PBE+D3(BJ) gives tetragonal Cl6 K1 Nb1 (I-4m2) a highest zone-centre vibration of the computed cell of 361.9 cm⁻¹ and an energy relative to the P21 structure of 4.54 meV/atom.